First-principles data

crystal, system, method, QTAIM (Bader) charge of the reacting In atom at the transition state [e], QTAIM (Bader) charge of the reacting H atom at the transition state [e]
InN(10-10) clean surface, "reaction NH3(g) → NH2* + H* (dissociative adsorption; NH2 goes to the In atom and H to the N atom) at two top atoms that face each other across a trough (bare In and bare N), 1.61 nm² cell", r²SCAN+rVV10, 1.56, 0.50